Computed values

cubic trizirconium tetranitride, temperature: 300, doping: 20; r2SCAN with spin-orbit coupling; electron m*_cond at n = 10²⁰ cm⁻³ and 300 K: 0.45 m_0; maximum n-type power factor at 300 K (τ = 10 fs): 5.2 μW/(cm K²); n-type PF_max (best axis, 300 K, τ = 10 fs): 5.2 μW/(cm K²); conductivity effective mass at a hole concentration of 10²⁰ cm⁻³ and 300 K: 0.86 m_0; p-type PF_max (300 K, τ = 10 fs): 10.2 μW/(cm K²); (S²σ)_max for hole doping along the highest-PF axis (CRTA, τ = 10 fs, T = 300 K): 10.2 μW/(cm K²)